First-principles data

crystal & space group & system & functional & remark & result \\
\hline
amorphous InZnO_x (In/Zn = 1/5) & - & In atom (bonded to 5 O; to 6 O without the defect; 2.56 Å from the defect) at an O vacancy holding one H (charge -1; as H on metal; the missing O was bonded to 2 In and 1 Zn; nearest metals In at 1.7 Å, Zn at 1.8 Å, In at 2.6 Å, Zn at 2.8 Å and In at 3.0 Å) & LAK on r²SCAN geometries & such values missed their lab check, which had only other elements; a learned potential made the glass; it may ionize in a larger cell; metals trap two of the electrons, and in HSE06 such forms are almost never as stable as charge +1 & ¹¹⁵In NMR quadrupolar coupling parameter C_Q 248 MHz \\
OH-terminated α-cristobalite SiO₂(101) bearing 4.9 single Si–OH groups per square nanometer & - & O atom (in C4H11HfO2; bonded to C and Hf; one of 2 alike) of the adsorbed product of the step O-Hf(OEt)3* → O-HfH(OEt)2* + MeCH=O (earlier: Hf(OEt)4 monomer binds at O-H and loses OEt as EtOH), surface coverage 0.61 nm⁻² & r²SCAN+rVV10 & the product may have lower forms & bond distance R(O–C) 1.40 Å; bond distance R(O–Hf) 1.89 Å; height above the topmost non-hydrogen atom of the adsorbate-free surface 2.6 Å \\
diamond cubic Si & Fd-3m & Zn on Si's site next to interstitial C, net spin 1 μB at charge -1 and 0 μB at charge -2, in a metastable form at charge -1 & HISS & the same atoms are lower as another defect; such values missed their lab check & relaxation energy in charge state -1, from the equilibrium geometry of charge state -2 0.13 eV; Huang–Rhys factor in charge state -1, starting from the geometry of charge state -2 3.8; effective phonon frequency ħΩ for charge state -1 in the -1/-2 configuration coordinate diagram 33 meV; relaxation energy in charge state -2, from the equilibrium geometry of charge state -1 0.13 eV; Huang–Rhys factor in charge state -2, starting from the geometry of charge state -1 3.7; effective phonon frequency ħΩ for charge state -2 in the -1/-2 configuration coordinate diagram 34 meV \\
Si₂Cl₆* → 2SiCl₃* step on Si-terminated TaSi₂(101̄2) + 6.5 Br/nm² & - & slab area 1.53 × 10⁻¹⁴ cm² per cell & harmonic transition-state theory on RPBE//rev-vdW-DF2 & the surface itself rearranges; the layer rearranges into a higher form than its reference, and a lower one may exist; may be too fast, as any rise to the separated fragments isn't counted; further bonds break past the saddle; the reactant is unbound in this method, so this means little & log10(k_f/s⁻¹) at 200 °C -36.5; log10(k_f/s⁻¹) at 300 °C -27.9; log10(k_f/s⁻¹) at 400 °C -21.8 \\
the reaction Si2H6* → SiH3SiH2* + H* on Si-terminated NiSi2(111) precovered with 15.6 Si per nm² & - & 1.15 nm² cell & harmonic transition-state theory on r²SCAN+rVV10//rev-vdW-DF2 & the same calculation in rev-vdW-DF2 missed its lab check on clean surfaces' barriers & log10(k_f/s⁻¹) at 200 °C 5.1; log10(k_f/s⁻¹) at 300 °C 6.3; log10(k_f/s⁻¹) at 400 °C 7.2; log10 of the reactive sticking coefficient at 300 °C -6.1 \\
CH3CH2O adsorbed on Ir(111) precovered with 2.5 Me-amd per nm² & - & 1.61 nm² cell, Me-amd: N,N'-dimethylacetamidinate & rev-vdW-DF2 & this method missed its lab check on clean surfaces & formation energy referenced to gas-phase CH₄, H₂O and H₂ 1.51 eV \\
surface-bound Al(C₂H₅)₂Cl on aluminum-terminated Al₃Ti(110) & - & - & optB88-vdW//rev-vdW-DF2 & the same calculation in rev-vdW-DF2 missed its lab check on binding energies; some starts fell apart, so it may be short-lived & Gibbs adsorption energy within the harmonic approximation at 200 °C and 10 Pa 0.03 eV; Gibbs adsorption energy within the harmonic approximation at 300 °C and 10 Pa 0.30 eV \\
Ti & P63/mmc & He trapped at a vacancy, He next to 3 Ti, including the vacancy's formation, He taken from He gas & r²SCAN+rVV10 on rescaled r²SCAN geometries & not checked against measurements & solution energy E_sol excluding zero-point energy 3.97 eV; impurity solution energy after r2SCAN zero-point correction 4.03 eV \\
amorphous Ga-Zn oxide (Ga:Zn = 2:1) & - & Ga atom (bonded to 5 O; 3.26 Å from the defect) at interstitial H (charge -1; as H on metal; nearest metals Ga at 1.5 Å, Zn at 2.4 Å, Ga at 2.5 Å, Ga at 2.9 Å and Ga at 3.3 Å) & LAK on r²SCAN geometries & such values missed their lab check; a learned potential made the glass; usually not the lowest form at this charge & ⁷¹Ga quadrupole coupling constant (C_Q) 18.9 MHz \\
AlN & - & Pd substituting for Al (Pd_Al), charge state +2, total spin 1/2, point group approx. Cs & PBEsol on HSE06 geometries & - & summed spin population Σρ(Al) 0.05 electrons; summed spin population Σρ(N) 0.60 electrons; summed spin population Σρ(Pd) 0.34 electrons \\
clean Al(111) & - & C atom (bonded to 3 H and N; C-N 1.45 Å; one of 4 alike) of intact adsorbed Sn(NMe2)4, surface coverage 0.91 nm⁻² & r²SCAN ΔSCF on r²SCAN+rVV10 geometries & not checked against measurements; partly dissociated, with a bond stretched by over 18%; at best metastable, as a reacted form is lower & C 1s initial-state CLS (vs. C bonded to 3 H and N in gas-phase TDMASn, adsorbate-free surface work function added) 0.28 eV \\
theta-Al₂O₃ & - & K interstitial defect (Kᵢ), lowest-energy state along the hop path & DFT (PBEsol) & not checked against measurements & V_rel (q = +1, E_F = VBM) 18.1 Å3; defect relaxation volume in charge state +1 at E_F = E_CBM 25.2 Å3 \\